When monoclinic nickel(II) chlorate (Ni(ClO$_3$)$_2$) in P2$_1$/c, No. 14 (temperature: 300, mass of: Cl, mass: 79.9) is calculated with Boltzmann equation in the hybrid HSE06, with Cl's mass set to 79.9 (remark: without scattering by spins), the lattice thermal conductivity along the b axis at 300 K from the Boltzmann transport equation in HSE06 with the atomic mass of one element changed is 1.45 W/(m·K) and the κ$_{lat}$,c (300 K, BTE, HSE06, mass substitution on one element) is 2.21 W/(m·K).